Formula & Space group & Method & Formation energy [eV per atom] \\
\hline
In$_5$AlN$_4$As$_2$ & P3m1 & r2SCAN & -0.14 \\